PBEsol predicts that monoclinic Zr$_{5}$Ta$_{3}$Co$_{2}$Ni$_{2}$ intermetallic (Cm) has a mean atomic volume of 16.6 Å³ per atom. MACE-MPA-0 (machine-learned potential) gives MoSiGe (P3212) a mean atomic volume of 14.4 Å³ per atom. PBEsol predicts that orthorhombic Sc$_{5}$SbSe$_{4}$ (Immm) has a mean atomic volume of 20.6 Å³ per atom. HSEsol+SOC predicts that Mg2CdY3Au2Ag (Amm2) has a mean atomic volume of 22.1 Å³ per atom. MACE-MPA-0 (machine-learned potential) gives trigonal BaMgIn$_{2}$Ga$_{2}$ intermetallic (P$\bar{3}$m1) a mean atomic volume of 26.5 Å³ per atom. PBEsol gives monoclinic niobium vanadium carbide (Nb$_{2}$VC$_{2}$) (C2/m) a mean atomic volume of 12.0 Å³ per atom. PBEsol predicts that rhombohedral scandium indium selenide (ScInSe$_{2}$) (R3m) has a mean atomic volume of 24.3 Å³ per atom. SevenNet-l3i5+D3(BJ) (machine-learned potential) gives monoclinic SiSSe (P2$_{1}$/c) a mean atomic volume of 24.3 Å³ per atom.